Computed values

Task: estimate the r2SCAN+U result for the magnesium nickel fluoride Mg<sub>3</sub>Ni<sub>2</sub>F<sub>12</sub> (space group No. 146).
Answer: calculated least direct gap 1.93 eV

Task: estimate the DFT (r2SCAN) result for NiPd<sub>2</sub>Be<sub>3</sub> intermetallic (space group No. 123).
Answer: shear modulus 93 GPa and Young's modulus 240 GPa

Q: What does r2SCAN+rVV10 give for F<sub>3</sub>KLi<sub>2</sub>O<sub>3</sub>W (space group No. 71)?
A: The energy above competing phases is 24 meV/atom.

Q: What does DFT (PBE) give for BrIKRb (space group No. 59)?
A: The net magnetic moment is 0.00 μB per atom.

Q: What does DFT (r2SCAN) give for the lithium bismuth oxide Li<sub>11</sub>BiO<sub>8</sub> (space group No. 164)?
A: The density is 3.84 g/cm³, the energy above competing phases is 36 meV/atom and the cohesive energy is 3.96 eV/atom.

Task: estimate the DFT (r2SCAN) result for BaHg2Sb2 (space group P-3m1).
Answer: density 7.89 g/cm³, energy above competing phases 33 meV/atom, cohesive energy 2.12 eV/atom and states at Fermi level 0.12 per eV per atom

Q: What does DFT (r2SCAN) give for the uranium boride UB (space group No. 166)?
A: The density is 13.85 g/cm³, the energy above competing phases is 123 meV/atom, the cohesive energy is 6.15 eV/atom and the states at Fermi level is 0.79 per eV per atom.

Q: What does DFT (r2SCAN) give for Fe3Ni (space group P42/mmc)?
A: The largest atomic moment is 3.02 μB, the magnetisation is 2.34 T, the size of the spin polarisation at Fermi level is 60 % and the lead of parallel spins over the best other order is 199 meV per magnetic atom.

Q: What does DFT (PBE) give for SmZn<sub>3</sub> intermetallic (space group No. 62)?
A: The bulk modulus is 68 GPa.

Task: estimate the rev-vdW-DF2 result for monoclinic InSe (space group No. 12).
Answer: net magnetic moment 0.00 μB per atom

Task: estimate the r2SCAN+U result for the potassium lithium chromium chloride K<sub>2</sub>LiCrCl<sub>6</sub> (space group No. 164).
Answer: largest atomic moment 2.74 μB, magnetisation 0.00 T and lead of parallel spins over the best other order -2 meV per magnetic atom

Q: What does DFT (r2SCAN) give for the cobalt selenide CoSe (space group No. 160)?
A: The formation energy is -0.18 eV per atom.
As measured, CoSe (P63/mmc) has a formation enthalpy of -14.6 kcal/mol (298 K).